Calculations on Cu replacing Mo at the (211) twin in C11b-structured MoSi2 (areal solute density 1/0.85 nm⁻²) with RPBE (remark: not checked against measurements) yield a Rice-Wang change in the work of separation per solute atom (negative if embrittling) (solute at its most stable site on either fracture surface) of -1.56 eV.

With DFT (r2SCAN), we obtain for Si-site Sb at the (111) twin boundary in NiSi (MnP structure type) (areal solute density 1/1.14 nm⁻²) (remark: not checked against measurements; the cut leaves faces that lie above the crystal's plain ones) a Rice-Wang change in the work of separation per solute atom (negative if embrittling) (solute left where the cleavage finds it) of -1.53 eV, a change in the work of separation per area (solute left where the cleavage finds it) of -0.21 J/m² and a free-surface segregation energy from a substitutional site in bulk NiSi (negative if bound) (solute left where the cleavage finds it) of -2.05 eV.